Simulation summary

Q: What does LDA give for ordered ReS0.75Se0.5Te0.75 in P3m1, trigonal?
A: The density of states within about 0.4 eV of the Fermi level is 0.758 states/eV per atom.

Task: estimate the LDA result for ordered Hf0.25Zr0.375Ti0.375Si in Pmm2, orthorhombic (external pressure of 12 GPa).
Answer: density of states within about 0.4 eV of the Fermi level 0.520 states/eV per atom

Task: estimate the r²SCAN result for ordered Si0.75Sn0.25 in P3m1, trigonal (external pressure of 1.5 GPa).
Answer: density of states within about 0.4 eV of the Fermi level 0.081 states/eV per atom

Q: What does GGA-PBEsol give for Se4VZr in Pc, monoclinic?
A: The density of states within about 0.4 eV of the Fermi level is 0.376 states/eV per atom, the spin polarisation near the Fermi level is 71.57 % and the largest spin moment on one atom is 1.214 μB.